First-principles data

Ir3Ge7-type Mo3Sb7, +0.5% [111] uniaxial strain
functional: DFT-r2SCAN
mean density of states in a window of roughly ±0.4 eV centred on EF: 0.816 states/eV per atom
strain-induced change in total energy: 0.274 meV/atom
longitudinal stress in uniaxial tension (+) or compression (−): 0.847 GPa